Computed values

Crystal  System  Functional  Remark  Ionisation energy of occupied level 13, counted from the highest, degenerate levels grouped [eV]  Ionisation energy of occupied level 14, counted from the highest, degenerate levels grouped [eV]  Ionisation energy of occupied level 15, counted from the highest, degenerate levels grouped [eV]  Ionisation energy of occupied level 16, counted from the highest, degenerate levels grouped [eV]
gaseous FeF(CO)3  name: tricarbonylfluoroiron  G0W0@ωB97X-D3(BJ)//ωB97X-D3(BJ)  not checked against measurements; a ground state's spin is unsure  19.9  20.0  33.1  36.0